[LDA] hexagonal NbWS4 in P-6m2, neutral sulfur-site vacancy (VS) (next to 3 W), 24-atom supercell, elemental reference states (remark: doubtful: it includes the strain energy of another functional's geometry): defect formation enthalpy ΔH_f = 4.12 eV
[PET-MAD-S 1.6 (machine-learned potential)] hexagonal Cu3Sn in P63/mmc, neutral tin-site vacancy (VSn), in the copper-rich limit, using a cell of 24 atoms: defect formation enthalpy ΔH_f = 1.60 eV